With PBE+D3(BJ), we obtain for As substituting for Se (site 4 of 4) in TaSSe (P3m1) (1 in 12) (remark: doubtful) an electronic density of states near the Fermi level (within about 0.4 eV) of 0.658 states/eV per atom.
Calculations on the neutral V_Nb defect in NbZrCN (P4/mmm) (32-atom supercell) with r2SCAN+rVV10 yield an electronic density of states near the Fermi level (within about 0.4 eV) of 0.334 states/eV per atom.